{"compound": "α-cristobalite SiO2(101) slab with single (Q3) silanols at a coverage of 4.9 nm⁻²", "system": "surface O atom (bonded to Si, and to Si of the adsorbate; 0.3 Å below the adsorbate-free surface's top heavy atom) beside the adsorbed product of the step O-Si(OEt)3* + O3 → O-Si(OEt)2(OCHMe-OOOH)* (earlier: Si(OEt)4 binds at O-H and loses OEt as EtOH), surface coverage 0.61 nm⁻²", "method": "PBEsol ΔSCF on r²SCAN+rVV10 geometries", "remark": "its lab check passed, but had no case like this; the product may have lower forms", "O 1s core-level binding energy (CLBE, from the surface's pre-adsorption vacuum level, aligned to one measured peak) [eV]": 538.20, "ΔBE(O 1s) vs. the substrate peak [eV]": 0.26}
{"compound": "unfunctionalized (10-10) face of ZnO in the wurtzite structure", "system": "surface O atom (bonded to 3 Zn, and to Zr of the adsorbate; 0.3 Å above the adsorbate-free surface's top heavy atom) beside the adsorbed product of the step Zr(NMe2)4 → Zr(NMe2)3* + NMe2*, surface coverage 0.75 nm⁻²", "method": "r²SCAN ΔSCF on r²SCAN+rVV10 geometries", "remark": "its lab check passed, but had no case like this; the product may have lower forms", "O 1s core-level binding energy (CLBE, from the surface's pre-adsorption vacuum level, aligned to one measured peak) [eV]": 535.72, "ΔBE(O 1s) vs. the substrate peak [eV]": 0.25, "initial-state contribution to the substrate-referenced oxygen 1s binding-energy shift [eV]": 0.47, "final-state (screening) contribution to the O 1s binding energy shift from the substrate line [eV]": -0.22}
{"compound": "hydroxylated (-111) surface of monoclinic HfO2 with 2.3 terminal and 2.3 bridging OH groups per nm²", "system": "surface O atom (bonded to 3 Hf, and to Ti of the adsorbate; 1.3 Å below the adsorbate-free surface's top heavy atom) beside the adsorbed product of the step O-Ti(OiPr)3* + H2O → O-Ti(OH)(OiPr)2* + iPrOH (earlier: Ti(OiPr)4 binds at O-H and loses OiPr as iPrOH), surface coverage 0.76 nm⁻²", "method": "r²SCAN ΔSCF on r²SCAN+rVV10 geometries", "remark": "its lab check passed, but had no case like this; the product may have lower forms", "O 1s core-level binding energy (CLBE, from the surface's pre-adsorption vacuum level, aligned to one measured peak) [eV]": 535.12, "ΔBE(O 1s) vs. the substrate peak [eV]": -0.09, "initial-state contribution to the substrate-referenced oxygen 1s binding-energy shift [eV]": -0.11, "final-state (screening) contribution to the O 1s binding energy shift from the substrate line [eV]": 0.02}
{"compound": "chlorinated α-Al2O3(0001), with 5.1 terminal Cl and 5.1 bridging OH per nm²", "system": "surface O atom (bonded to 3 Al, and to Si of the adsorbate; 2.6 Å below the adsorbate-free surface's top heavy atom) beside the adsorbed product of the step O-H* + SiH2(NEt2)2 → O-SiH2(NEt2)* + HNEt2, surface coverage 0.73 nm⁻²", "method": "HSE06 ΔSCF on r²SCAN+rVV10 geometries", "remark": "its lab check passed, but had no case like this; the product may have lower forms", "O 1s core-level binding energy (CLBE, from the surface's pre-adsorption vacuum level, aligned to one measured peak) [eV]": 538.83, "ΔBE(O 1s) vs. the substrate peak [eV]": 0.75}
{"compound": "a-InGaZnO4 (6.9 OH/nm²)", "system": "surface O atom (bonded to Ga, and to Mo of the adsorbate; 1.3 Å below the adsorbate-free surface's top heavy atom; one of 2 alike) beside the adsorbed product of the step O-H* + O-MoF5* → (O)2MoF4* + HF (earlier: MoF6 binds at O-H and loses F as HF), surface coverage 0.86 nm⁻²", "method": "PBEsol ΔSCF on r²SCAN+rVV10 geometries", "remark": "its lab check passed, but had no case like this; one small patch, and a learned potential made the glass; the surface is metastable, as it has a lower form; the product may have lower forms; less sure, as electrons probably drifted into a level that the hole pulls down", "O 1s core-level binding energy (CLBE, from the surface's pre-adsorption vacuum level, aligned to one measured peak) [eV]": 536.31, "ΔBE(O 1s) vs. the substrate peak [eV]": 1.66}
{"compound": "bare β-Ga2O3(010)", "system": "surface O atom (bonded to 2 Ga, and to Si of the adsorbate; 0.1 Å above the adsorbate-free surface's top heavy atom; O-Ga 1.90 to 2.23 Å, O-adsorbate Si 1.63 Å) beside reacted SiH(NMe2)3 (split into C4H12N2Si (on Ga and O), H (on Ga) and C2H6N (on Ga)), coverage 0.73 per nm²", "method": "r²SCAN ΔSCF on r²SCAN+rVV10 geometries", "remark": "its lab check passed, but had no case like this; the surface is metastable, as it has a lower form; other products may be lower", "O 1s core-level binding energy (CLBE, from the surface's pre-adsorption vacuum level, aligned to one measured peak) [eV]": 537.13, "ΔBE(O 1s) vs. the substrate peak [eV]": 0.79, "initial-state contribution to the substrate-referenced oxygen 1s binding-energy shift [eV]": 0.53, "final-state (screening) contribution to the O 1s binding energy shift from the substrate line [eV]": 0.26}
{"compound": "(111) facet of MgO, hydroxylated to 13.1 bridging OH per nm²", "system": "surface O atom (bonded to W of the adsorbate; accepting an H bond from O; 2.6 Å above the adsorbate-free surface's top heavy atom) beside reacted WF6 (split into F5OW (with O from the slab, with no bond to the surface) and F (on Mg)), surface coverage 1.09 nm⁻²", "method": "r²SCAN ΔSCF on r²SCAN+rVV10 geometries", "remark": "its lab check passed, but had no case like this; other products may be lower", "O 1s core-level binding energy (CLBE, from the surface's pre-adsorption vacuum level, aligned to one measured peak) [eV]": 534.24, "ΔBE(O 1s) vs. the substrate peak [eV]": 2.01, "initial-state contribution to the substrate-referenced oxygen 1s binding-energy shift [eV]": 2.35, "final-state (screening) contribution to the O 1s binding energy shift from the substrate line [eV]": -0.34}
{"compound": "monoclinic ZrO2(001) hydroxylated to 7.5 bridged OH groups/nm²", "system": "surface O atom (bonded to 2 Zr, and to Al of the adsorbate; 0.6 Å below the adsorbate-free surface's top heavy atom) beside the adsorbed product of the step O-H* + AlMe2Cl → O-AlMeCl* + CH4, surface coverage 0.93 nm⁻²", "method": "PBEsol ΔSCF on r²SCAN+rVV10 geometries", "remark": "its lab check passed, but had no case like this; the product may have lower forms", "O 1s core-level binding energy (CLBE, from the surface's pre-adsorption vacuum level, aligned to one measured peak) [eV]": 535.12, "ΔBE(O 1s) vs. the substrate peak [eV]": -0.01}
{"compound": "hydroxylated anatase TiO2(001) at a terminal OH coverage of 4.7 nm⁻²", "system": "O atom (bonded to C and Si; accepting an H bond from O) of intact adsorbed Si(nPr)(OMe)3, surface coverage 0.78 nm⁻²", "method": "r²SCAN ΔSCF on r²SCAN+rVV10 geometries", "remark": "its lab check passed, but had no case like this; the real surface's full reconstruction is left out", "O 1s core-level binding energy (CLBE, from the surface's pre-adsorption vacuum level, aligned to one measured peak) [eV]": 537.64, "ΔBE(O 1s) vs. the substrate peak [eV]": 1.98, "initial-state contribution to the substrate-referenced oxygen 1s binding-energy shift [eV]": 0.13, "final-state (screening) contribution to the O 1s binding energy shift from the substrate line [eV]": 1.85}